Task: estimate the PBEsol result for ordered FePd₆Zn₀.₅Hg₀.₅ (#139) (AFM, alternating (101) planes).
Answer: density 11.84 g/cm³ and mean distance to the nearest neighbour 2.693 Å

Q: What does r2SCAN give for V₂MnIr₉ (#123) (remark: not the ground state)?
A: The density is 18.80 g/cm³, the mean distance to the nearest neighbour is 2.658 Å, the lattice constant a is 3.816 Å, the lattice constant c is 11.45 Å and the mean distance from the Mn site to its 12 nearest neighbours is 2.723 Å.

Q: What does r2SCAN give for In₂B₄PSb₅ (#8)?
A: The density is 5.785 g/cm³, the mean distance to the nearest neighbour is 2.274 Å, the lattice constant a is 20.93 Å, the lattice constant b is 3.898 Å, the lattice constant c is 6.787 Å and the β of the conventional cell is 108.9 °.

Q: What does HSE06 give for ordered Mg₀.₅Hg₀.₅Se (#9)?
A: The density is 5.710 g/cm³, the mean distance to the nearest neighbour is 2.598 Å, the lattice constant a is 14.88 Å, the lattice constant b is 8.545 Å, the lattice constant c is 7.437 Å and the β of the conventional cell is 109.6 °.

Task: estimate the r2SCAN result for Mg₂SnSe₄ (#227) ((001)-plane biaxial strain: -0.8%).
Answer: density 4.666 g/cm³, mean distance to the nearest neighbour 2.599 Å, shortest distance from Se to its first shell of neighbours 2.564 Å, longest distance from Se to its first shell of neighbours 2.707 Å and strain normal to the (001) plane 0.983 %

Q: What does HSE06 give for cubic KTaO₃ ((110)-plane biaxial strain: -1%)?
A: The density is 7.114 g/cm³, the mean distance to the nearest neighbour is 2.144 Å, the shortest distance from Ta to its first shell of neighbours is 1.974 Å, the longest distance from Ta to its first shell of neighbours is 1.991 Å and the strain normal to the (110) plane is 0.662 %.
Experimentally, unstrained KTaO3 (perovskite type, Pm-3m) has a density of 7.013 g/cm³ (X-ray cell volume).

Task: estimate the PBEsol result for AuSb₃O₆ (#10).
Answer: density 7.389 g/cm³, mean distance to the nearest neighbour 2.090 Å, lattice constant a 4.003 Å, lattice constant b 5.486 Å, lattice constant c 6.820 Å and β of the conventional cell 98.96 °

Task: estimate the r2SCAN result for BiS2 (C2/c).
Answer: density 5.972 g/cm³, mean distance to the nearest neighbour 2.568 Å, lattice constant a 12.54 Å, lattice constant b 7.144 Å, lattice constant c 7.255 Å and β of the conventional cell 110.8 °

Task: estimate the PBEsol result for Ge₄Sn₃Se₂Te₅ (#160).
Answer: density 6.379 g/cm³, mean distance to the nearest neighbour 2.900 Å, lattice constant a 4.208 Å, lattice constant c 73.45 Å and mean distance from the Ge site to its 6 nearest neighbours 2.931 Å

Q: What does HSE06+D3 give for BiSeBr (#11)?
A: The density is 6.223 g/cm³, the mean distance to the nearest neighbour is 2.875 Å, the lattice constant a is 6.442 Å, the lattice constant b is 4.151 Å, the lattice constant c is 7.343 Å and the β of the conventional cell is 90.86 °.
In the lab, BiSeBr (Pnma) shows a density of 6.94 g/cm³ (298 K, X-ray).

Q: What does HSE06 give for KHI2 (R-3m)?
A: The density is 2.586 g/cm³, the mean distance to the nearest neighbour is 2.326 Å, the lattice constant a is 5.542 Å, the lattice constant c is 21.29 Å and the mean distance from the I site to its first shell of neighbours is 1.903 Å.

Q: What does PBEsol give for AgBiS₂ (#160)?
A: The density is 6.089 g/cm³, the mean distance to the nearest neighbour is 2.551 Å, the lattice constant a is 4.573 Å, the lattice constant c is 17.21 Å and the mean distance from the S site to its 4 nearest neighbours is 2.632 Å.
When AgBiS2 (matildite, P-3m1) is measured, the density is 6.9 g/cm³.

Q: What does r2SCAN give for Zn₃GeO (#221)?
A: The density is 6.576 g/cm³, the mean distance to the nearest neighbour is 2.252 Å, the lattice constant a is 4.158 Å and the mean distance from the Zn site to its 2 nearest neighbours is 2.079 Å.

Task: estimate the r2SCAN result for ordered PbTe₀.₅S₀.₅ (#123).
Answer: density 7.657 g/cm³, mean distance to the nearest neighbour 3.145 Å, lattice constant a 4.447 Å, lattice constant c 6.294 Å and mean distance from the Pb site to its 6 nearest neighbours 3.146 Å

Q: What does r2SCAN give for ordered Mg₀.₅Cd₀.₅MoO₄ (#3)?
A: The density is 5.384 g/cm³, the mean distance to the nearest neighbour is 1.873 Å, the lattice constant a is 4.859 Å, the lattice constant b is 5.817 Å, the lattice constant c is 4.982 Å and the β of the conventional cell is 90.52 °.

Q: What does PBEsol give for Sm₂YMn₄Sn₄ (#71)?
A: The density is 7.552 g/cm³, the mean distance to the nearest neighbour is 2.769 Å, the lattice constant a is 4.590 Å, the lattice constant b is 7.050 Å, the lattice constant c is 14.74 Å and the mean distance from the Sm site to its 17 nearest neighbours is 3.443 Å.

Q: What does r2SCAN give for GeSnC (#13)?
A: The density is 5.757 g/cm³, the mean distance to the nearest neighbour is 2.051 Å, the lattice constant a is 4.799 Å, the lattice constant b is 4.805 Å, the lattice constant c is 10.18 Å and the β of the conventional cell is 91.60 °.

Task: estimate the PBEsol result for PdFe2Te4 (C2/m).
Answer: density 8.404 g/cm³, mean distance to the nearest neighbour 2.578 Å, lattice constant a 13.03 Å, lattice constant b 3.880 Å, lattice constant c 6.485 Å and β of the conventional cell 118.6 °

Q: What does r2SCAN give for VSb₃N₅ (#8)?
A: The density is 5.744 g/cm³, the mean distance to the nearest neighbour is 1.984 Å, the lattice constant a is 12.21 Å, the lattice constant b is 3.415 Å, the lattice constant c is 8.748 Å and the β of the conventional cell is 129.5 °.

Task: estimate the r2SCAN result for Ga₅NP₄ (#44).
Answer: density 4.437 g/cm³, mean distance to the nearest neighbour 2.204 Å, lattice constant a 3.725 Å, lattice constant b 18.71 Å, lattice constant c 5.225 Å and mean distance from the P site to its 4 nearest neighbours 2.341 Å

Q: What does r2SCAN give for CsTiSe₂ (#15)?
A: The density is 3.912 g/cm³, the mean distance to the nearest neighbour is 2.797 Å, the lattice constant a is 7.854 Å, the lattice constant b is 12.93 Å, the lattice constant c is 6.132 Å and the β of the conventional cell is 112.5 °.

Task: estimate the HSE06+D3 result for TiZr2S5Se (Cm).
Answer: density 3.858 g/cm³, mean distance to the nearest neighbour 2.494 Å, lattice constant a 13.54 Å, lattice constant b 3.599 Å, lattice constant c 8.657 Å and β of the conventional cell 106.6 °

Task: estimate the r2SCAN result for CoSn (#221).
Answer: density 9.566 g/cm³, mean distance to the nearest neighbour 2.716 Å, lattice constant a 3.136 Å and mean distance from the Sn site to its 8 nearest neighbours 2.716 Å

Task: estimate the r2SCAN result for MnAl₂ (#123).
Answer: density 3.705 g/cm³, mean distance to the nearest neighbour 2.521 Å, lattice constant a 4.284 Å, lattice constant c 2.659 Å and mean distance from the Al site to its 6 nearest neighbours 2.567 Å

Task: estimate the r2SCAN result for Heusler FeCo₂Ge ((110)-plane biaxial strain: -1%).
Answer: density 8.939 g/cm³, mean distance to the nearest neighbour 2.444 Å, shortest distance from Fe to its first shell of neighbours 2.445 Å, longest distance from Fe to its first shell of neighbours 2.473 Å and strain normal to the (110) plane 0.728 %

Q: What does r2SCAN+D3(BJ) give for Nb₃S₄Se₂ (#156)?
A: The density is 5.005 g/cm³, the mean distance to the nearest neighbour is 2.513 Å, the lattice constant a is 3.371 Å and the mean distance from the Nb site to its 6 nearest neighbours is 2.513 Å.

Task: estimate the r2SCAN result for NaScS₂ (#194).
Answer: density 2.701 g/cm³, mean distance to the nearest neighbour 2.668 Å, lattice constant a 3.749 Å, lattice constant c 13.34 Å and mean distance from the Na site to its 6 nearest neighbours 2.880 Å

Task: estimate the r2SCAN result for Ta₂Ru₃CrN₆ (#12).
Answer: density 11.06 g/cm³, mean distance to the nearest neighbour 2.086 Å, lattice constant a 15.14 Å, lattice constant b 2.938 Å, lattice constant c 5.407 Å and β of the conventional cell 90.12 °

Q: What does PBEsol give for SmNiRuGe₂ (#119)?
A: The density is 8.888 g/cm³, the mean distance to the nearest neighbour is 2.542 Å, the lattice constant a is 4.019 Å, the lattice constant c is 10.53 Å and the mean distance from the Sm site to its 16 nearest neighbours is 3.226 Å.

Q: What does PBEsol give for NaScSe₂ (#156)?
A: The density is 3.763 g/cm³, the mean distance to the nearest neighbour is 2.716 Å, the lattice constant a is 3.918 Å, the lattice constant c is 7.496 Å and the mean distance from the Na site to its 4 nearest neighbours is 2.837 Å.

Q: What does PBEsol give for ordered Mg₀.₅Cd₀.₅Se (#156)?
A: The density is 4.497 g/cm³, the mean distance to the nearest neighbour is 2.592 Å, the lattice constant a is 4.265 Å, the lattice constant c is 6.906 Å and the mean distance from the Cd site to its 4 nearest neighbours is 2.631 Å.

Task: estimate the r2SCAN result for Co₃Pt₂Fe₃ (#166).
Answer: density 11.94 g/cm³, mean distance to the nearest neighbour 2.531 Å, lattice constant a 4.162 Å, lattice constant c 20.43 Å and mean distance from the Fe site to its 8 nearest neighbours 2.550 Å